Calculated properties

We ran PET-OMAD-S (machine-learned potential) on w-BN(10$\bar{1}$0) surface (t$_{film}$ = 8.9 Å) and found that its surface energy γ is 2.27 J/m². When the (010) surface of Ge2STe (space group Cm) (17.9 Å film) is calculated with DFT-PBEsol, the surface energy γ is 0.35 J/m².